1. tetragonal tungsten monoboride: GGA-PBEsol density 15.76 g/cm³, energy above competing phases -81 meV/atom, states at Fermi level 0.30 per eV per atom; vs expt.: density 16 g/cm³ (tetragonal, X-ray density)
2. monoclinic FeLiGe2O6 (space group C2/c): r2SCAN+U density 4.43 g/cm³, energy above competing phases 16 meV/atom
3. TbAuSb2 (space group P4/nmm): r²SCAN density 10.27 g/cm³, energy above competing phases 62 meV/atom, states at Fermi level 0.30 per eV per atom
4. LaFe2Al8 (space group Pbam): r²SCAN density 4.24 g/cm³, energy above competing phases -27 meV/atom, cohesive energy 4.17 eV/atom, states at Fermi level 0.25 per eV per atom